Simulation summary

crystal, symmetry, system, theory, remark, result
tetragonal Au2IrRu, "I-4m2, tetragonal", -, GGA-PBEsol, -, volume 15 Å³/atom
LaYO2, R-3m, at 4.5 GPa, GGA-PBEsol, without LO-TO splitting, top optical phonon 591 cm-1
Lu2Se3, P-3m1, -, r²SCAN, -, lowest optical phonon at the zone centre (negative if imaginary) 42.08 cm⁻¹; mean electronic relative permittivity 5.959; long-wavelength refractive index (mean over directions) 2.441; birefringence (extraordinary less ordinary index) -0.470
CsRbAgSb, Ama2, -1.5% biaxial strain in the (001) plane, r²SCAN, without LO-TO splitting, top optical phonon 192 cm-1
tetragonal Pt10RhIr, "I4/mmm, tetragonal", +3% biaxial strain parallel to (001), mBEEF, -, density of states within about 0.4 eV of the Fermi level 1.447 states/eV per atom
cubic RuLu, "Pm-3m, cubic", -, GGA-PBEsol, -, electron-phonon coupling constant λ 0.424; electrons' mean free path at 300 K 9.118 nm
AgAlSiSe4, I-4, -, HSE, -, calculated band gap 2.9 eV
cubic ordered Ta0.75Nb0.25CoGe, "P-43m, cubic", -, HSE, -, calculated smallest direct gap 2.026 eV
MgAg2SnS4, I-42m, -, vdW-DF, -, calculated band gap 0.8 eV
trigonal AlIn5P4As2, "P3m1, trigonal", -, r²SCAN, -, hole mass (harmonic mean over directions) 0.175 m_e
trigonal PbSi3Ge4, "P3m1, trigonal", -, PET-OMat-S (machine-learned potential), -, energy of formation 0.2 eV/atom
trigonal ordered CdMnSe0.5Te1.5, "P3m1, trigonal", -, PET-OMat-S (machine-learned potential), not the ground state; without LO-TO splitting, top optical phonon 195 cm-1
tetragonal ordered Sr0.5Ca0.5CuSi, "P4mm, tetragonal", -, r²SCAN, -, resistivity from phonons at 300 K (in the basal plane) 16.56 μΩ cm; resistivity from phonons at 300 K (along c) 140.6 μΩ cm; electron-phonon coupling constant λ 0.356; electrons' mean free path at 300 K 7.427 nm
tetragonal PbCdAg2Te4, "I-42m, tetragonal", -, r²SCAN, -, density of states within about 0.2 eV of the Fermi level 0.206 states/eV per atom
tetragonal CuLa4Mg, "P4/mmm, tetragonal", -, PET-MAD-S 1.6 (machine-learned potential), doubtful: it relaxed to a cell whose proportions differ from the given one's by over 8%, bulk modulus 31 GPa
tetragonal Ga2AgLiS4, "I-42m, tetragonal", +2.4% biaxial strain parallel to (001), WC, -, volume 21 Å³/atom